DFT results

crystal; space group; theory; bulk modulus [GPa]
BaPd₂Ga; R3̄m; PBEsol; 60